DFT (r2SCAN) gives GaZn5 (P-6m2) a theoretical band gap of 0.00 eV.

hybrid DFT (HSE06) predicts that BeZnSe2 (R3m) has a theoretical smallest direct gap of 3.413 eV.

DFT (PBEsol) predicts that Al3Ir2Fe (P4/mmm) has a lowest optical phonon at the zone centre (negative if imaginary) of 100.0 cm⁻¹.

MS1 predicts that Co2MoTa (Pmmm) (remark: doubtful) has a mean Fermi velocity of 3.952 10⁵ m/s.